Computed values

C14H18Cl2N2PdS2 in P21/c by r2SCAN+rVV10 → hole effective mass perpendicular to the ab plane 4.2 m₀, hole effective mass along b 7.4 m₀, hole effective mass along [100] 10 m₀
AsHg in R-3m by r2SCAN+rVV10 → mh (∥ ab) 3.8 m₀, hole effective mass along the c axis 0.078 m₀